At the HSE06 hybrid DFT level, ordered In3Se0.5S0.5 (P2/m) shows an electronic density of states near the Fermi level (within about 0.4 eV) of 0.321 states/eV per atom and a mixing energy relative to In3Se and In3S in the R-3m structure of 2.984 meV/atom.

At the r2SCAN meta-GGA level, neutral O_i in YScAuAg (F-43m) (supercell size: 32 atoms) shows an electronic density of states near the Fermi level (within about 0.4 eV) of 0.647 states/eV per atom.

At the MS-PBEl level, neutral Vac_Nb in Be12Nb (I4/mmm) (supercell size: 52 atoms) shows an electronic density of states near the Fermi level (within about 0.4 eV) of 0.184 states/eV per atom.

At the BEEF-vdW level, Hf_Ti (6-fold site) in Ti4C3Bi (P63/mmc) (12.5% Hf doping) shows an electronic density of states near the Fermi level (within about 0.4 eV) of 0.507 states/eV per atom.

According to r2SCAN+rVV10, D03 Fe3Ga (Fm-3m) (remark: doubtful: the average over energy may be far from the value at the Fermi level itself, and can even change the other way) has an electronic density of states near the Fermi level (within about 0.4 eV) of 0.745 states/eV per atom.

At the HSEsol level, ε-FeSi-type nickel monosilicide shows an electronic density of states near the Fermi level (within about 0.4 eV) of 0.242 states/eV per atom.

According to SCAN+rVV10, Mo_V in Hf2Nb2VC5 (R3m) (on 1 of 4 sublattice sites) has an electronic density of states near the Fermi level (within about 0.4 eV) of 0.295 states/eV per atom.

According to DFT-LDA, ordered Zr0.5Ti1.5CS (P3m1) has an electronic density of states near the Fermi level (within about 0.4 eV) of 0.302 states/eV per atom.

At the DFT (PBEsol) level, La substituting for Y in Ca4Y3ScTe8 (R-3m) (1 in 6) shows an electronic density of states near the Fermi level (within about 0.4 eV) of 0.474 states/eV per atom.

According to HSEsol, a neutral Sr vacancy in SrMgAl3 (I-4m2) (45-atom cell) has an electronic density of states near the Fermi level (within about 0.4 eV) of 0.256 states/eV per atom.

At the BLYP level, Ca_Sr in SrMgPtGa2 (C2) (on 1 of 5 sublattice sites) shows an electronic density of states near the Fermi level (within about 0.4 eV) of 0.490 states/eV per atom.

At the rev-vdW-DF2 level, TiSnPt2Se8 (C2/m) shows an electronic density of states near the Fermi level (within about 0.4 eV) of 0.286 states/eV per atom.

At the OFR2 level, Sb_Ir in NiAs-type IrSn (5.56% Sb doping) shows an electronic density of states near the Fermi level (within about 0.4 eV) of 0.444 states/eV per atom.

According to r2SCAN meta-GGA, Zn_Co in BaCo2Ge2 (I4/mmm) (25% Zn doping) has an electronic density of states near the Fermi level (within about 0.4 eV) of 0.584 states/eV per atom, a spin polarization around the Fermi energy of -10.37 %, a total spin moment per cell of 2.82 Bohr magnetons and a maximum local spin moment of 1.325 Bohr magnetons.

At the HSE06 hybrid DFT level, a neutral Sn vacancy (next to 4 Au and 8 Pd) in Pd7Au6Sn3 (P4/mmm) (32-atom cell) shows an electronic density of states near the Fermi level (within about 0.4 eV) of 0.239 states/eV per atom.

According to HSE06 hybrid DFT, La3Bi2Te (Immm) has an electronic density of states near the Fermi level (within about 0.4 eV) of 0.328 states/eV per atom.